CsCrSn2Br8 in No. 2 by r2SCAN+U+rVV10 → ΔEf -1.1 eV per atom